First-principles data

We ran PBEsol on a neutral Ti vacancy (3-fold site) in Ti4SnN2O in P-6m2 (32-atom cell) and found that its electronic DOS in a window of about ±0.4 eV centered on the Fermi energy is 0.481 states/eV per atom. When a (001)-oriented SbScTe surface in Pnma, no. 62 (14.5 Å film) is calculated with HSEsol (remark: doubtful: this k-mesh is coarse for a metal), the ionization potential is 4.88 eV. We ran r2SCAN on neutral V_Ga (next to 3 P and 1 Sb) in AsGa8P6Sb in Amm2, no. 38 (32-atom cell) and found that its mean radial displacement of the defect's first coordination shell (positive outward) is -0.271 angstrom and its maximum change in position of a host atom is 0.860 angstrom. When PtS4Ti in P-3m1, no. 164 is calculated with GFN1-xTB (tight binding) (remark: doubtful: it relaxed to a cell whose proportions differ from the given one's by over 8%), the electronic DOS in a window of about ±0.4 eV centered on the Fermi energy is 1.022 states/eV per atom. When Sc substituting for Zn in chalcopyrite ZnSiP2 in I-42d (1 in 8) is calculated with r2SCAN (remark: doubtful: the moment doesn't fit the electron count, so bands are partly filled on this k-mesh), the net μ_spin per cell is 0.702 μ_B and the maximum local spin moment is 0.231 μ_B. We ran PBEsol on the (110) surface of Sc2Hf2N3 in C2/m (9.1 Å film) and found that its work function Φ is 3.52 eV. We ran r2SCAN+rVV10 on In_B in BC4N4Rb in I4_1/a, no. 88 (1 in 4) and found that its computed largest Eg near the Fermi energy is 6.458 eV and its computed HOMO-LUMO energy gap ΔEHL is 6.458 eV. We ran HSE06 on neutral Ag_Zn in Ag2Cl4Zn in I-4, no. 82 (35-atom cell, from the pure elements) (remark: doubtful: it includes the strain energy of another functional's geometry) and found that its defect formation energy is 3.73 eV. When Ag3Fr4NaS4 in C2/m, no. 12 is calculated with HSE06, the computed electronic band gap is 2.55 eV. When neutral V_Se in scheelite-type CaO4Se (24-atom cell) is calculated with HSE06@PBE (remark: doubtful), the computed largest Eg near the Fermi energy is 2.475 eV. We ran PBEsol on neutral O_i in Cs2GeP2 in Ibam, no. 72 (30-atom cell) and found that its computed largest Eg near the Fermi energy is 1.159 eV and its computed HOMO-LUMO energy gap ΔEHL is 1.159 eV. We ran SevenNet-l3i5 (machine-learned potential) on Fe5Ni6Cu in Cmmm (remark: without LO-TO splitting) and found that its highest Γ-point phonon frequency is 288 cm-1. When Ag4Hg2SiGeS2Te6 in Cm is calculated with mBEEF (remark: doubtful: it includes the strain energy of another functional's geometry), the energy relative to the composition-weighted average of Ag2HgGeSTe3 and Ag2HgSiSTe3 in their Cm forms is 0.538 meV atom⁻¹. When Ni_Co in Al9Co2Sr in P6/mmm, no. 191 (1 in 4) is calculated with HSE06, the substitution energy E_sub is -0.32 eV. When BaCrF8Sr2 in P-1, no. 2 is calculated with HSE06, the average volume per atom is 16.8 Å³/atom. We ran rev-vdW-DF2 on Mo3NbSe7Te in P1, no. 1 and found that its electronic DOS in a window of about ±0.4 eV centered on the Fermi energy is 0.372 states/eV per atom. We ran HSE12s on a (11-20)-oriented Al3As2Ga2Sb3 surface in R3m, no. 160 (6.3 Å film) and found that its ionization potential is 5.38 eV. When a (100)-oriented Ag5InSr surface in I-4m2, no. 119 (10.8 Å film) is calculated with HSEsol (remark: doubtful), the electronic DOS in a window of about ±0.2 eV centered on the Fermi energy is 0.276 states/eV per atom. We ran PBEsol on Co_Ni (site 1 of 5) in AgNi12Sn3 in P4/mmm, no. 123 (4.17% Co) and found that its electronic DOS in a window of about ±0.4 eV centered on the Fermi energy is 1.072 states/eV per atom, its spin polarisation in the vicinity of the Fermi level is -25.07 %, its net μ_spin per cell is 5.418 μ_B and its maximum local spin moment is 1.797 μ_B. When Br substituting for Se in W3Se2Te4 in P-6m2 (1 in 8) is calculated with HSEsol, the computed HOMO-LUMO energy gap ΔEHL is 0.000 eV. When YCuIn in P31m is calculated with r2SCAN (remark: doubtful: the k-mesh, or the interpolation on it, may be too coarse), the cell parameter a is 7.502 angstrom and the lattice parameter c is 3.862 angstrom. When Mo_Cd in chalcopyrite As2CdSi (1 in 8) is calculated with HSE06 (remark: doubtful), the computed largest Eg near the Fermi energy is 1.007 eV. Experimentally, undoped As2CdSi (chalcopyrite, I-42d) has a band gap of 1.6 eV (298 K). When a (010)-oriented As2Ga3InP2 surface in Cm, no. 8 (4.0 Å film) is calculated with r2SCAN, the ionization potential is 5.59 eV. When Ga_In in InMg7 in Fm-3m, no. 225 (1 in 8) is calculated with optB88-vdW (remark: doubtful: it includes the strain energy of another functional's geometry), the substitution energy E_sub is 0.02 eV.